DFT results

Task: estimate the r²SCAN+rVV10 result for Tl3BSe3 (space group #11).
Answer: principal EFG component Vzz at the B site 2.21 ×10²¹ V/m², asymmetry parameter η of the B EFG tensor 0.00, absolute value of eQV_zz/h at the boron nucleus 2.16 MHz and highest B NQR frequency 1.08 MHz

Task: estimate the DFT-r2SCAN result for RbAgF3 (space group #140).
Answer: Ag-4d N(EF) per eV per Ag atom 0.62 and F-2p N(EF) per eV per F atom 0.16